Lu2B4O9 (Pc) by r2SCAN → magnetic moment 0.00 μ_B/atom
Cu2WO5 (C2/m) by r2SCAN+U → modulus of rigidity 20 GPa, E-modulus 55 GPa
MgTe (F-43m), (100) surface by r2SCAN+rVV10 → surface energy σ 0.64 J/m²
RbN (C2/m) by r2SCAN → largest atomic magnetic moment 0.28 μB, magnetization 0.00 T, E(lowest non-FM order) − E(FM) -9 meV per magnetic atom